DFT results

Q: What does PBEsol on r2SCAN+rVV10 geometries give for a (100) superlattice of anatase TiO2 and SiO2 (1 and 1 cation planes in turn, stress-free, space group P21/m, the ideal anatase cell's axes) (remark: not checked against measurements)?
A: The mean Born effective charge of Si along a is 3.91 e, the mean Born effective charge of Si along b is 3.86 e, the mean Born effective charge of Si along c is 4.46 e, the mean Born effective charge of Ti along a is 5.36 e, the mean Born effective charge of Ti along b is 5.86 e and the mean Born effective charge of Ti along c is 3.93 e.